crystal & case & method & remark & result \\
\hline
amorphous Si3N4 surface terminated with 4.3 NH2 and 4.3 NH per nm² & etch step (*N)3SiF + HF(g) → (*N)2SiF2 + *NH (HF breaking the Si-N back bond), 1.16 nm² slab cell, reaction at the Si with starting bonds of 1.61 Å to F and 1.74, 1.74 and 1.75 Å to N, of which the 1.75 Å one is cleaved & r²SCAN+rVV10 & this method missed its lab check on barriers; its edge-sharing tetrahedra may be unusually reactive; one patch of a glass that a learned potential made; one site of one small amorphous model; the surface is metastable, as it has a lower form & E(TS) − E(adsorbed reactants) 1.81 eV; TS energy relative to isolated reactants 1.13 eV; backward barrier 0.75 eV \\
monoclinic ZrO2(-111), hydroxylated (4.5 bridging OH per nm²) & reaction O-H* + RuCpEt(CO)2 → O-RuEt(CO)2* + CpH (RuCpEt(CO)2 = dicarbonyl(cyclopentadienyl)(ethyl)ruthenium), 1.33 nm² supercell & ωB97M-V//r²SCAN+rVV10 & r2SCAN+rVV10 missed its lab check on barriers & ETS − EIS, with the adsorbed state as initial state (IS) 1.76 eV; ETS relative to the separated reactants 0.80 eV \\
Si(111), with one H on each top Si atom & etch step (*Si)SiI3 + H2O(g) → *SiH + SiI3(OH)(g) (H2O breaking the last Si-Si back bond), 1.15 nm² cell & r²SCAN+rVV10 & this method missed its lab check on barriers; a lower path may exist & E(TS) − E(adsorbed reactants) 1.84 eV; TS energy relative to isolated reactants 1.60 eV; energy barrier for the back reaction from the adsorbed product complex 2.55 eV; overall activation energy (maximum energy rise from any state to any later state, desorption included) 1.84 eV \\
fluorosilicate glass (SiOF) with 7% F (modelled as Si36F8O68) & reaction Si-O + NH3 → Si-NH2 + H-O of one molecule with one Si-O bond, at one 1.62 Å bond picked as typical, with the attacked Si bonded to 4 O, and the leaving O to 2 Si at an angle of 142° to the bond & r²SCAN on r²SCAN+rVV10 geometries & barely checked against measurements; the glass is a bond-switching model; other bonds change too; probably about 0.2 eV too low, to judge by coupled cluster on molecules; includes the molecule's move from another atom, where it may react more easily & Ea (from the molecule's lowest state next to the bond) 1.81 eV \\
pristine amorphous HfO2 surface & etch step *Hf + *OH + HCl(g) → *Hf-Cl + H2O(g) (HCl turning OH into H2O; once the site has reacted with 1 HCl), 1.19 nm² surface cell & HSE06-D3(BJ)//r²SCAN+rVV10 & not checked against measurements; a barrierless path may exist; one patch of a glass that a learned potential made & forward activation barrier starting from the adsorbed reactant 0.44 eV; transition state energy with respect to the separated reactants -0.04 eV; energy barrier of the back reaction from the adsorbed products 0.24 eV; overall energy barrier, desorption included (largest energy rise from any state to any later state) 0.55 eV \\
clean GaN (10-10) & reaction B(C2H5)3(g) → B(C2H5)2* + C2H5* (dissociative adsorption; B(C2H5)2 goes to the N atom and C2H5 to the Ga atom) at two top atoms that surface each other across a trough (bare Ga and bare N), 1.32 nm² surface cell & rev-vdW-DF2//r²SCAN+rVV10 & r2SCAN+rVV10 missed its lab check on barriers & surface reaction barrier from the adsorbed reactant, E_act 0.58 eV; ETS relative to separated reactants -0.84 eV; reverse activation barrier Ea(rev) 0.78 eV; maximum uphill energy along the reaction pathway, from any state to any later one 0.58 eV \\
adsorbate-free Ru(0001) & reaction Co(C5H5)(CO)* → Co(C5H5)* + CO* (further dissociation; following CoCp(CO)2 → Co(C5H5)(CO)* + CO*; the grafted Co is bonded to three Ru of the surface), 1.01 nm² surface cell & r²SCAN+rVV10 & not checked against measurements; a structure isn't fully relaxed & Ea 0.40 eV; reverse activation barrier Ea(rev) 0.11 eV \\
AlN(0001) with 3/4 ML NH2 and 1/4 ML NH3 on the top-layer Al atoms & reaction N-H* + Hf(OtBu)4 → N-Hf(OtBu)3* + tBuOH (Hf(OtBu)4 = tetrakis(tert-butoxo)hafnium), 1.00 nm² supercell & rev-vdW-DF2//r²SCAN+rVV10 & r2SCAN+rVV10 missed its lab check on barriers; crowded by its periodic images; the polar slab has an unscreened field & ETS − EIS, with the adsorbed state as initial state (IS) 1.34 eV; ETS relative to the separated reactants 0.34 eV \\
ScF3(100) surface at its five-coordinated site & ligand transfer F* + HCl → Cl* + HF, which hands Cl to a top Sc atom (originally bonded to 5 F), 1.62 nm² surface cell & rev-vdW-DF2//r²SCAN+rVV10 & r2SCAN+rVV10 missed its lab check on barriers; a barrierless path may exist; a higher saddle may lie on the way; a lower path may exist; the saddle covers only a later part of the step; the saddle may be that of another motion & barrier height measured from the initial state of the reaction path 0.75 eV; transition state energy with respect to the separated reactants -0.08 eV; overall energy barrier, desorption included (largest energy rise from any state to any later state) 0.96 eV \\
amorphous Ta2O5 with 4.7 OH per nm² & reaction O-H* + Mo(NtBu)2(NMe2)2 → O-Mo(NtBu)(NHtBu)(NMe2)2* (Mo(NtBu)2(NMe2)2 = bis(tert-butylimido)bis(dimethylamido)molybdenum), 1.27 nm² cell & ωB97M-V//r²SCAN+rVV10 & r2SCAN+rVV10 missed its lab check on barriers; a lower, reacted state exists; crowded by its periodic images; one patch of a glass that a learned potential made; the slab has a lower form & ETS − EIS, with the adsorbed state as initial state (IS) 0.91 eV \\
SiO2(101) surface in the α-cristobalite phase with a silanol number of 4.9 OH/nm² (single silanols) & etch step (*O)3SiF + CF4(g) → (*O)2SiF2 + *OCF3 (CF4 breaking the Si-O back bond), 1.63 nm² surface cell & HSE06-D3(BJ)//r²SCAN+rVV10 & r2SCAN+rVV10 missed its lab check on barriers & E(TS) − E(adsorbed reactants) 3.71 eV; TS energy relative to isolated reactants 3.56 eV; backward barrier 3.03 eV; largest energy rise from any state to a later one on the reaction profile (overall barrier) 3.71 eV \\
amorphous MoO3 with an OH density of 4.1 nm⁻², as a model of native Mo oxide & reaction O-H* + hexyne → O-(hexyne·H)* (hexyne = 3-hexyne), 1.46 nm² supercell & optB88-vdW//r²SCAN+rVV10 & r2SCAN+rVV10 missed its lab check on barriers; one patch of a glass that a learned potential made & ETS − EIS, with the adsorbed state as initial state (IS) 0.66 eV; ETS relative to the separated reactants -0.05 eV \\
Si0.5Ge0.5(001)-(2×1), H-covered & reaction H* + H* → H2(g) (recombinative desorption) at neighbouring atoms of two dimers in one row (Si-H and Si-H), 2.46 nm² surface cell & rev-vdW-DF2//r²SCAN+rVV10 & r2SCAN+rVV10 missed its lab check on barriers; one random arrangement of the alloy & Ea 2.10 eV; reverse barrier height with respect to the products in their adsorbed state -0.10 eV; overall activation energy, largest rise from any state to a later one, with desorption included 2.26 eV \\
Pt(111), with a quarter layer of O in fcc hollows (2×2) & reaction Ru(dmbd)(CO)3 → C9H9O3Ru* + H* (dissociative adsorption; dmbd = 2,3-dimethylbutadiene), 1.07 nm² surface cell & rev-vdW-DF2//r²SCAN+rVV10 & r2SCAN+rVV10 missed its lab check on barriers; a higher saddle may lie on the way; its electronic state is in doubt & surface reaction barrier from the adsorbed reactant, E_act 1.33 eV; ETS relative to separated reactants 0.11 eV; reverse activation barrier Ea(rev) 0.26 eV; maximum uphill energy along the reaction pathway, from any state to any later one 1.33 eV \\
bare molybdenum(110) & reaction ZnEt2 → ZnEt* + Et* (ZnEt2 = diethylzinc), 1.12 nm² supercell & rev-vdW-DF2//r²SCAN+rVV10 & r2SCAN+rVV10 missed its lab check on barriers; the saddle may be that of another motion & ETS − EIS, with the adsorbed state as initial state (IS) 0.02 eV; ETS relative to the separated reactants -1.66 eV \\
bare tungsten(110) & reaction MoCl5 → MoCl4* + Cl* at a full inhibitor layer of 1-hexyne (bound by BuCCH → C6H9* + ½ H2; 5.4 per nm²), 1.48 nm² supercell & optB88-vdW//r²SCAN+rVV10 & not checked against measurements; an unconfirmed saddle; the adsorbed precursor is ionized, so this holds only at about one per cell; the top may be a constrained point on the way into the layer & ETS − EIS, with the adsorbed state as initial state (IS) 2.09 eV \\
pristine NiSi(010) in the Pnma setting, where b is the smallest lattice parameter & reaction SiMe3(NMe2) → SiMe3* + NMe2* (SiMe3(NMe2) = (dimethylamino)trimethylsilane), 1.13 nm² supercell & RPBE//r²SCAN+rVV10 & r2SCAN+rVV10 missed its lab check on barriers; the slab has a lower form & ETS − EIS, with the adsorbed state as initial state (IS) 1.08 eV; ETS relative to the separated reactants 1.38 eV \\
adsorbate-free Pd(111) & etch step CH3Cl(g) → CH3 (on 1 Pd) + Cl (on 3 Pd) (CH3Cl breaking its C-Cl bond), 1.05 nm² surface cell & rev-vdW-DF2//r²SCAN+rVV10 & not checked against measurements; its electronic state is in doubt & forward activation barrier starting from the adsorbed reactant 0.90 eV; transition state energy with respect to the separated reactants 0.39 eV; barrier height for the reverse reaction 1.66 eV; effective activation energy Ea,eff (largest uphill climb from any state to a later one) 0.90 eV \\
amorphous-phase Zn2SiO4 & reaction Si-O + HF → Si-F + H-O of one molecule with one Si-O bond, at the bond with the lowest TS energy found & rev-vdW-DF2 on r²SCAN+rVV10 geometries & barely checked against measurements; a learned potential made the glass; probably about 0.2 eV too low, to judge by coupled cluster on molecules; the search is unsure in glasses with a metal; the molecule may have easier ways to react; a higher saddle may lie on the way; the molecule is no longer intact at the start & Ea (from the molecule's lowest state next to the bond) 0.44 eV \\
4H-SiC(000-1) (rest of the surface covered with H) & reaction SiH2Cl* + H* → SiH2* + HCl(g) (elimination from an adsorbed fragment; the group's Cl leaves with the other site's H, and its Si atom bonds to that site) at two neighbouring top atoms (C-SiH2Cl and C-H), 0.98 nm² supercell & HSE06-D3(BJ)//r²SCAN+rVV10 with a ωB97M-V cluster correction & not checked against measurements & Ea 3.00 eV; back-reaction barrier from the surface-bound products 0.36 eV \\
Si(001)-(2×1):H with a single Ga atom directly beneath the reaction site & reaction H* + H* → H2(g) (recombinative desorption) at the two atoms of one dimer (Si-H and Si-H), 2.36 nm² surface cell & RPBE//r²SCAN+rVV10 & r2SCAN+rVV10 missed its lab check on barriers & Ea 2.05 eV; reverse barrier height with respect to the products in their adsorbed state 0.76 eV \\
bare TiN(100) & reaction [C4H9O3P]H* + Ru(EtCp)(dmpd) → [C4H9O3P]Ru(EtCp)* + Hdmpd (Ru(EtCp)(dmpd) = (2,4-dimethylpentadienyl)(ethylcyclopentadienyl)ruthenium) at a full inhibitor layer of butylphosphonic acid (bound by BuPO3H2 → PC4H10O3* + ½ H2; 5.6 per nm²), 1.78 nm² cell & optB88-vdW//r²SCAN+rVV10 & not checked against measurements; from a constrained structure, not a true saddle; its electronic state is in doubt & ETS − EIS, with the adsorbed state as initial state (IS) 8.81 eV \\
hydrogenated amorphous SiC with 42 atomic percent hydrogen (simulated as Si40C44H60) & reaction Si-H + NH3 → Si-NH2 + H2 of one molecule with one Si-H bond, at the bond with the lowest TS energy found & PBE0-D3(BJ) on r²SCAN+rVV10 geometries & barely checked against measurements; the glass is a bond-switching model; probably about 0.2 eV too low, to judge by coupled cluster on molecules & Ea (from the molecule's lowest state next to the bond) 1.40 eV \\
amorphous WO3 with 4.1 OH per nm² (a model of tungsten's native oxide) & reaction O-H* + Ru(cymene)(chd) → O-Ru(chd)(cymene·H)* (Ru(cymene)(chd) = (1,3-cyclohexadiene)(p-cymene)ruthenium), 1.46 nm² cell & rev-vdW-DF2//r²SCAN+rVV10 & r2SCAN+rVV10 missed its lab check on barriers; a lower path may exist; an electron probably moves on adsorption; one patch of a glass that a learned potential made; the adsorbed molecule is an ion & ETS − EIS, with the adsorbed state as initial state (IS) 1.85 eV \\
hydroxylated α-Al2O3 substrate, (0001) face, bridging OH site density 15.3 nm⁻² & reaction O-H* + AlMe2(OiPr) → O-AlMe(OiPr)* + CH4 (first ligand exchange), 1.37 nm² surface cell & rev-vdW-DF2//r²SCAN+rVV10 & r2SCAN+rVV10 missed its lab check on barriers & surface reaction barrier from the adsorbed reactant, E_act 0.73 eV; ETS relative to separated reactants -1.26 eV; reverse barrier height with respect to the products in their adsorbed state 1.33 eV \\
clean Si(001)-(2×1) with one Sb substituted at the closest like top-layer site that is not bonded to the reaction site & reaction Si2H6(g) → Si2H5* + H* (dissociative adsorption) at the two atoms of one dimer (bare Si and bare Si), 2.36 nm² surface cell & rev-vdW-DF2//r²SCAN+rVV10 & r2SCAN+rVV10 missed its lab check on barriers & surface reaction barrier from the adsorbed reactant, E_act 0.24 eV; ETS relative to separated reactants -0.32 eV; reverse activation barrier Ea(rev) 2.05 eV; maximum uphill energy along the reaction pathway, from any state to any later one 0.24 eV \\
β-ZrF4(100) with one added ZrF4 unit & ligand transfer F* + Hacac → acac* + HF, which hands acac to the added Zr atom (originally bonded to 6 F), 1.54 nm² surface cell & r²SCAN+rVV10 & this method missed its lab check on barriers; a higher saddle may lie on the way; a lower path may exist; a surface atom is also pulled from its site; the barrier may be largely the molecule's release from another site; the saddle may be that of another motion & forward activation barrier starting from the adsorbed reactant 0.65 eV; transition state energy with respect to the separated reactants -1.03 eV; energy barrier of the back reaction from the adsorbed products 0.32 eV; overall energy barrier, desorption included (largest energy rise from any state to any later state) 1.11 eV \\